Calculated properties

[r²SCAN] trigonal ditantalum nitride in No. 162, V_Ta–C complex, 5 Ta neighboring C, with off-lattice displacement of host N (remark: not checked against measurements; the lowest interstitial has a host atom off its site, which may take a high barrier to reach; in the undisturbed crystal it would dissolve less, bind to vacancies more strongly and perhaps move faster): binding energy of interstitial C to the vacancy (positive if they attract, without zero-point energy) = 0.18 eV, binding energy of interstitial C to the vacancy (positive if they attract, with zero-point energy) = 0.19 eV
[r²SCAN] hexagonal molybdenum phosphide in No. 187, V_P–C complex, carbon with 6 Mo in its first coordination shell (remark: not checked against measurements): binding energy of interstitial C to the vacancy (positive if they attract, without zero-point energy) = 4.78 eV, binding energy of interstitial C to the vacancy (positive if they attract, with zero-point energy) = 4.80 eV
[RPBE on rescaled r²SCAN geometries] hexagonal zirconium in No. 194, C–vacancy complex, carbon with 6 Zr in its first coordination shell (remark: not checked against measurements; a site further from the vacancy may bind it more): binding energy of interstitial C to the vacancy (positive if they attract, without zero-point energy) = -0.05 eV, binding energy of interstitial C to the vacancy (positive if they attract, with zero-point energy from r2SCAN) = -0.05 eV
[r²SCAN+rVV10 on rescaled r²SCAN geometries] TiB2 in P6/mmm, C trapped at a vacancy of Ti, C next to 3 B, host B displaced off the lattice sites (remark: not checked against measurements): binding energy of interstitial C to the vacancy (positive if they attract, without zero-point energy) = 3.65 eV, binding energy of interstitial C to the vacancy (positive if they attract, with zero-point energy from r2SCAN) = 3.69 eV
[r²SCAN+rVV10 on rescaled r²SCAN geometries] cubic CoTi in No. 221, V_Ti–C complex, C coordinated by 2 Co and 4 Ti, one Co atom displaced from its own site onto the Ti sublattice (remark: not checked against measurements; run without spin, though r2SCAN and PBEsol would make the crystal ferromagnetic; the whole cell distorts, so it may depend much on the cell's size; the whole cell distorts around the lone vacancy, so it may depend much on the cell's size; a site further from the vacancy may bind it more; the lone vacancy reconstructs, with one Co atom moved from its own site to a site of Ti): binding energy of interstitial C to the vacancy (positive if they attract, without zero-point energy) = -0.12 eV, binding energy of interstitial C to the vacancy (positive if they attract, with zero-point energy from r2SCAN) = -0.12 eV
[PBEsol on rescaled r²SCAN geometries] hexagonal Ti₂AlN in No. 194, V_N–C complex, carbon with 6 Ti in its first coordination shell (remark: not checked against measurements; the lowest interstitial has a host atom off its site, which may take a high barrier to reach; in the undisturbed crystal it would dissolve less, bind to vacancies more strongly and perhaps move faster): binding energy of interstitial C to the vacancy (positive if they attract, without zero-point energy) = 3.74 eV, binding energy of interstitial C to the vacancy (positive if they attract, with zero-point energy from r2SCAN) = 3.74 eV
[r²SCAN] cubic Mo₃Al in No. 223, V_Al–C complex, carbon with 6 Mo in its first coordination shell (remark: not checked against measurements): binding energy of interstitial C to the vacancy (positive if they attract, without zero-point energy) = 1.94 eV, binding energy of interstitial C to the vacancy (positive if they attract, with zero-point energy) = 1.99 eV